DFT results

TlBiSe₂ (thallium bismuth selenide) [R3̄m], (112̄0) slab, t_film = 6.5 Å
functional: HSE03
electron affinity: 4.46 eV

ordered Ta₀.₅Nb₀.₅Ru (110) [P4/mmm], t_film = 6.5 Å
functional: r²SCAN
density of states within about 0.2 eV of the Fermi level: 0.835 states/eV per atom

Ti₃V₂Si₃ [P6₃/mcm], Mo_V center, 1 out of 8
functional: GGA-PBE
density of states within about 0.4 eV of the Fermi level: 0.665 states/eV per atom

CsGaS₂-mC16 [C2/c]
functional: r²SCAN
calculated band gap: 3.76 eV

NaSr₃SbO₆ [R3̄c]
functional: PBE+D4
volume: 14.7 Å³/atom

stishovite (silica), (110) slab, t_film = 15.0 Å
functional: HSE
electron affinity: 3.65 eV
experiment: SiO2 (phase not stated): electron affinity = 0.9 eV

Ta₂O₅ (tantalum pentoxide) [Cmmm], (010) slab, t_film = 6.5 Å
functional: PBE0@PBE
electron affinity: 2.76 eV
experiment: Ta2O5 (phase not stated): electron affinity = 3.2 eV

ordered InGa₀.₅Al₀.₅O₃ [R3̄]
functional: GGA-PBEsol
bulk modulus: 158 GPa

Sc₂Ge₂Te₅ [P3̄m1], neutral Ge_Sc center, 36-atom supercell, referenced to the pure elements
functional: rev-vdW-DF2
formation energy: 2.80 eV

HfSiO₄ (hafnium silicate) [P2₁/m]
functional: GGA-PBE
remark: doubtful: it includes the strain energy of another functional's geometry
formation energy: -2.88 eV/atom
experiment: HfSiO4 (hafnon (zircon structure), I41/amd): formation enthalpy = -2050.6 kJ/mol (298 K, drop solution calorimetry)

TiWTe₈ [P422]
functional: GGA-PBEsol
volume: 28.0 Å³/atom

GeSb₂Te₄ (GST124) [R3̄m], Au_Ge center, 1 out of 4
functional: GGA-PBEsol
lattice constant a: 4.233 Å
lattice constant c: 38.70 Å
mean distance from the doped site to its 6 nearest neighbours: 2.856 Å
change in volume per atom: -0.976 %

β-indium monoselenide, As_Se center, 1 out of 16
functional: SevenNet-0+D3(BJ) (machine-learned potential)
substitution energy: 1.34 eV

ordered MoS₁.₅Se₀.₅ [P3̄m1], neutral Se_S center (site 2 of 3), periodic cell with 36 atoms
functional: PBE+D3(BJ)
mean outward shift of the defect site's first shell of neighbours: 0.041 Å
largest shift of a host atom: 0.047 Å

ordered Ta₀.₅Nb₀.₅N (112̄0) [P6̄m2], t_film = 8.9 Å
functional: r2SCAN+SOC
remark: doubtful: it includes the strain energy of another functional's geometry
surface energy: 2.78 J/m2

Al₆As₅P (101̄0) [P31m], t_film = 12.0 Å
functional: GGA-PBE
electron affinity: 3.84 eV

ordered Hf₀.₆Ti₀.₄N [C2/m]
functional: GGA-PBEsol
density of states within about 0.4 eV of the Fermi level: 0.382 states/eV per atom

NiSi (nickel monosilicide) [Pmmn], (100) slab, t_film = 10.4 Å
functional: r²SCAN
remark: doubtful: it includes the strain energy of another functional's geometry
surface energy: 1.60 J/m2

KFeS₂ (potassium dithioferrate) [C2/c], Se_S center, 1 out of 16
functional: GGA-PBE
remark: doubtful
net spin moment of the cell: 0.000 μB

ordered Cd₀.₅Zn₀.₅Te (112̄0) [R3m], t_film = 6.6 Å
functional: HSE06@PBE
calculated band gap: 2.25 eV

La₄Ti₃O₁₂ [R3̄], neutral Hᵢ center, 38-atom supercell, referenced to the pure elements
functional: GGA-PBE
formation energy: 1.05 eV

HfSiC2 [R3m], P substituting for C (next to 3 Hf and 1 Si), under +2.25% of biaxial strain in the (0001) plane (on the ordered crystal's own axes), 7.14% P
functional: r²SCAN
net spin moment of the cell: 1 μB
largest spin moment on one atom: 0.051 μB

CuAuIn₂ [Cmmm]
functional: GGA-PBE
volume: 21.6 Å³/atom

cuprite cuprous oxide, F_O center, doped with 12.5% fluorine
functional: GGA-PBE
remark: doubtful
net spin moment of the cell: 0.171 μB
largest spin moment on one atom: 0.008 μB